r²SCAN run on cubic NiAl (Pm-3m), relaxed shear on the (110) plane in the [001] direction at a fixed hydrostatic pressure of −2 GPa, stress and strain measured from equilibrium at that pressure finished: volume strain ε_V under 1.4% applied shear strain = 0.0 %, volume strain ε_V under 3.5% applied shear strain = 0.1 %, volume strain ε_V under 7% applied shear strain = 0.4 %, volume strain ε_V under 10.5% applied shear strain = 0.9 %, volume strain ε_V under 14% applied shear strain = 1.6 %, volume strain ε_V under 17.5% applied shear strain = 2.4 %
HSE run on Ge, defect pair of a substitutional Ga dopant and a substitutional S dopant, at the measured lattice, charge 0, spin 1/2, about C3v symmetry, nucleus: Ge with 4 Ge at 2.45 Å, 6.11 Å from the atom with the most spin, mean of 6 alike (remark: the cell is far too small for this state; sensitive to the k-mesh) finished: net unpaired spin inside the atomic Voronoi polyhedron = 0.013 electrons, l = 0 projected spin population in the atom's PAW sphere = 0.005 electrons, atomic p spin population ρ_p (PAW sphere) = 0.003 electrons